formula	space group	case	functional	remark	result
surface reaction N2H4* → NH2NH* + H* over Ir(111) in the presence of 3.1 adsorbed acac groups per nm²	-	1.61 nm² cell, acac: acetylacetonate	rev-vdW-DF2	this method missed its lab check on clean surfaces' barriers; the layer rearranges into a higher form than its reference, and a lower one may exist; the layer has a lower arrangement that the search missed; the barrier may be too high, as the path starts above the reactants' lowest state; the search may have missed a lower arrangement of the layer	activation barrier from the adsorbed reactant 0.94 eV
amorphous 2:3:1 indium-gallium-zinc oxide	-	In atom (bonded to 6 O; 3.87 Å from the defect) at an O vacancy (charge +2; the missing O was bonded to 1 In and 2 Ga; nearest metals Ga at 1.9 Å, Ga at 2.3 Å, In at 2.5 Å, In at 3.0 Å and Ga at 3.2 Å)	DFT (r2SCAN)	not checked against measurements; a learned potential made the glass; without the cell's charged background, about 0.2 eV higher per unit of positive charge; with the core hole its sign may differ	initial-state In 1s binding-energy shift (relative to its element's mean in the defect-free film) 0.38 eV; initial-state In 1s binding-energy shift (relative to the same atom without the defect) 0.34 eV
amorphous phase of Hf2Si2O5N2	-	reaction Hf-O + H2 → Hf-H + H-O of one molecule with one Hf-O bond, at one 2.17 Å bond picked as typical, with the attacked Hf bonded to 6 O and 1 N, and the leaving O to 1 Si and 2 Hf at angles of 98° and 121° to the bond, in the product	r2SCAN+rVV10	a learned potential made the glass; other bonds change too; the attacked bond doesn't fully break	distance from the attacked Hf to the leaving O 2.33 Å; distance from the attacked Hf to the molecule's attacking H 2.05 Å; distance from the molecule's attacking H to the transferred H 1.98 Å; distance from the leaving O to the transferred H 0.99 Å
3.0×10²¹ cm⁻³ Se-doped SiC (polytype 4H, P63mc, C-site dopant fraction 6.25%)	-	periodic array of neutral dopants, site beside 4 Si (hexagonal), at the undoped r2SCAN lattice, site symmetry 3m, no spin-orbit coupling	LAK on r2SCAN geometries	not checked against measurements; the structure may be peculiar to so small a cell; another form is close in energy, and other methods may prefer it	shift on doping of the lowest level into which the valence band edge splits -0.474 eV; spectral weight of the lowest level into which the valence band edge splits 28 %; shift on doping of the second-lowest level into which the valence band edge splits 0.211 eV; spectral weight of the second-lowest level into which the valence band edge splits 67 %
reaction Cu(acac)2* → Cu(CH3C(O)CHC(CH2)O)(acac)* + H* on Al-terminated θ-CuAl2(001)	-	acac: acetylacetonate	RPBE//rev-vdW-DF2	this method puts whole depositions too far uphill; the surface itself rearranges; a bond is so stretched that an adsorbate may be little more than its pieces	reaction energy (each species adsorbed separately) -0.37 eV
zinc-blende GaP	F-43m	Mg on Ga's site next to O on P's site, charge -1, spin 1/2, about Cs symmetry	hybrid DFT (HSE06)	-	net spin on all the Ga atoms 0.57 electrons; net spin on all the Mg atoms 0.04 electrons; net spin on all the O atoms 0.09 electrons; net spin on all the P atoms 0.29 electrons
Al/Ru-terminated RuAl(110) with one outermost Al atom replaced by Ir	-	-	r2SCAN+rVV10 on rescaled rev-vdW-DF2 geometries	the same calculation in rev-vdW-DF2 missed its lab check on pure metals; the slab may have a lower magnetic state	substitution energy (Ir taken from solid Ir, Al returned to solid Al) 2.01 eV; segregation energy (from the like site 4.2 Å deep, negative if this site is favored) -0.24 eV
Ga adatom on free-standing O-doped 1H-TaS2 monolayer (one upper-face S replaced by O)	-	where it lands from above	rev-vdW-DF2	the same calculation in r2SCAN+rVV10 missed its lab check	height above the sheet's mid-plane 3.11 Å
H_O in a-InGaSnZnO (In:Ga:Sn:Zn = 2:1:1:2)	-	Fermi level at the conduction band minimum, against ½O2 and ½H2	hybrid DFT (HSE06)	a learned potential made the glass; not checked against measurements; some of its traps are shallow in r2SCAN, and may ionise in a larger cell; at some sites another trap is over 1 eV lower	standard deviation over sites of the formation energy (charge -1) 0.51 eV
reaction CH3I* → CH3* + I* on Al-terminated D023-ZrAl3(110)	-	-	r2SCAN+rVV10//rev-vdW-DF2	not checked against measurements	reaction energy (each species adsorbed separately) -1.98 eV
hydroxylated rutile SnO2(110) at terminal and bridging OH coverages of 4.7 and 4.7 per nm²	-	reaction O-H* + InCp → O-In* + CpH (first ligand exchange), 1.29 nm² cell	RPBE//r2SCAN+rVV10	not checked against measurements; a bond of the adsorbed molecule has already changed; sensitive to the slab's thickness	adsorption energy before reaction (negative if bound) -0.56 eV
zinc-blende ZnSe	F-43m	N on Se's site next to a vacancy of Zn, charge -2, C3v symmetry, local vibrational mode: the 2nd highest of 2	RPBE at r2SCAN's lattice	-	harmonic wavenumber (64-site cell, one k-point) 299 cm-1